free-standing (110) slab of monoclinic (P21/c) Hf<sub>0.5</sub>Zr<sub>0.5</sub>O<sub>2</sub> with 8 cation layers, Hf and Zr in alternate planes, at +1.5% biaxial strain, bare by r2SCAN+rVV10 (remark: not checked against measurements) -> mean bond length of O bound to 2 cations (at the face with the higher vacuum level) 1.98 Å, mean Bader charge of O bound to 2 cations (at the face with the higher vacuum level) -1.25 e, mean bond length of O bound to 3 cations (at the face with the higher vacuum level) 2.12 Å, mean Bader charge of O bound to 3 cations (at the face with the higher vacuum level) -1.31 e
a free-standing (100) film of 8 cation layers cut from cubic (Fm-3m) HfO2, bare, held to its symmetry by r2SCAN+rVV10 (remark: not checked against measurements; keeps its phase only while its symmetry is held) -> mean bond length of O bound to 2 cations (at the surface) 1.95 Å, mean Bader charge of O bound to 2 cations (at the surface) -1.20 e, mean bond length of O bound to 4 cations (at the surface) 2.24 Å, mean Bader charge of O bound to 4 cations (at the surface) -1.39 e
a free-standing (001) film of 12 cation layers cut from tetragonal (P42/nmc) ZrO2, indexed on a 3.6 × 3.6 × 5.2 Å cell, bare by r2SCAN+rVV10 (remark: not checked against measurements) -> mean bond length of O bound to 2 cations (at the surface) 2.03 Å, mean Bader charge of O bound to 2 cations (at the surface) -1.27 e, mean bond length of O bound to 4 cations (at the surface) 2.25 Å, mean Bader charge of O bound to 4 cations (at the surface) -1.34 e
free-standing rutile (P42/mnm) TiO<sub>2</sub>(101) slab with 6 cation layers, 2×1 cell, with 2 × (O added as a peroxide) on each face per 50 Å² cell by r2SCAN+rVV10 (remark: not checked against measurements) -> mean bond length of O bound to 2 cations (at the surface) 1.84 Å, mean Bader charge of O bound to 2 cations (at the surface) -1.07 e, mean bond length of O bound to 3 cations (at the surface) 1.98 Å, mean Bader charge of O bound to 3 cations (at the surface) -1.19 e, mean bond length of peroxide O bound to 2 cations (at the surface) 2.09 Å, mean Bader charge of peroxide O bound to 2 cations (at the surface) -0.59 e
free-standing rutile (P42/mnm) GeO<sub>2</sub>(101) slab with 2 cation layers, bare by r2SCAN+rVV10 (remark: not checked against measurements; the film left that phase as it relaxed, and what it became depends on the search) -> mean bond length of O bound to 2 cations (at the surface) 1.75 Å, mean Bader charge of O bound to 2 cations (at the surface) -1.24 e
unsupported (001) thin film of β-phase (C2/m) Ga<sub>2</sub>O<sub>3</sub> with a thickness of 2 cation layers, indexed on a 12.2 × 3.0 × 5.8 Å cell, bare by r2SCAN+rVV10 (remark: not checked against measurements; the film left that phase as it relaxed, and what it became depends on the search) -> mean bond length of O bound to 2 cations (at the surface) 1.80 Å, mean Bader charge of O bound to 2 cations (at the surface) -1.23 e, mean bond length of O bound to 3 cations (at the surface) 1.92 Å, mean Bader charge of O bound to 3 cations (at the surface) -1.28 e
a free-standing (100) film of 3 cation layers cut from rutile (P42/mnm) SnO2, bare by r2SCAN+rVV10 (remark: not checked against measurements) -> mean bond length of O bound to 2 cations (at the surface) 2.00 Å, mean Bader charge of O bound to 2 cations (at the surface) -1.16 e, mean bond length of O bound to 3 cations (at the surface) 2.10 Å, mean Bader charge of O bound to 3 cations (at the surface) -1.27 e